With r²SCAN, we obtain for Mg5Ag2In2 (Cmce) an unscreened Drude plasma frequency ħω_p of 5.78 eV, a minimum Drude plasma frequency over polarization directions of 5.27 eV, a lowest plasmon frequency of 10.17 eV, a negative of the ratio of the real to the imaginary part of the permittivity at 633 nm of 1.8, a solar absorptance of an opaque sample of 15 % and a daylight transmittance of a 10 nm film of 22 %.